{"formula": "ScPt2Zn", "sg": "P6_3/mmc", "case": "(11-20) face, slab thickness = 10.6 Å", "xc": "MS-B86bl", "density of states within about 0.2 eV of the Fermi energy [states/eV per atom]": 0.467}
{"formula": "VNi2Ga", "sg": "I4/mmm", "case": "(100) face, slab thickness = 5.9 Å", "xc": "HSEsol", "density of states within about 0.2 eV of the Fermi energy [states/eV per atom]": 0.537}
{"formula": "TaSe2", "sg": "R-3m", "case": "sheet, 1 layer", "xc": "HSEsol", "density of states within about 0.2 eV of the Fermi energy [states/eV per atom]": 0.490}
{"formula": "Ti2NbCN2", "sg": "I4mm", "case": "(110) surface, 10.7 Å film", "xc": "r2SCAN", "density of states within about 0.2 eV of the Fermi energy [states/eV per atom]": 0.360}